Computed values

crystal & case & theory & remark & layer-resolved defect-induced band shift vs. EF (cation layer 1) [eV] & layer-resolved defect-induced band shift vs. EF (cation layer 2) [eV] & layer-resolved defect-induced band shift vs. EF (cation layer 3) [eV] & layer-resolved defect-induced band shift vs. EF (cation layer 4) [eV] & layer-resolved defect-induced band shift vs. EF (cation layer 5) [eV] & layer-resolved defect-induced band shift vs. EF (cation layer 6) [eV] \\
\hline
a shorted capacitor of polar (Pca21) HfO2 (111) between Ru(0001) electrodes & 6 cation planes thick, hcp Ru strained to fit the film, abrupt single-domain model, polarization counted from cubic fluorite, polarized from bottom to top, with one O vacancy just above cation plane 1 from the bottom (by its place in the cubic fluorite), on a site that is fourfold in the bulk, one per 45 Å², neutral cell, planes counted from the interface that the polarization points away from & r2SCAN+rVV10 & not checked against measurements & 0.27 & -0.21 & -0.13 & -0.06 & -0.02 & 0.00 \\
a shorted capacitor of polar (Pca21) Hf0.5Zr0.5O2 (111) between Ru(0001) electrodes & 6 cation planes thick, ordered alloy, hcp Ru strained to fit the film, abrupt single-domain model, polarization counted from cubic fluorite, polarized from bottom to top, with one O vacancy just above cation plane 5 from the bottom (by its place in the cubic fluorite), on a site that is fourfold in the bulk, one per 45 Å², neutral cell, planes counted from the interface that the polarization points away from & r2SCAN+rVV10 & not checked against measurements & -0.09 & -0.26 & -0.46 & -0.70 & -0.50 & -0.13 \\
a shorted capacitor of polar (Pca21) Hf0.5Zr0.5O2 (111) between Rh(111) electrodes & 6 cation planes thick, ordered alloy, fcc Rh strained to fit the film, abrupt single-domain model, polarization counted from cubic fluorite, polarized from bottom to top, with one O vacancy just above cation plane 1 from the bottom (by its place in the cubic fluorite), on a site that is fourfold in the bulk, one per 45 Å², neutral cell, planes counted from the interface that the polarization points away from & r2SCAN+rVV10 & not checked against measurements & 0.15 & -0.29 & -0.21 & -0.12 & -0.06 & -0.01 \\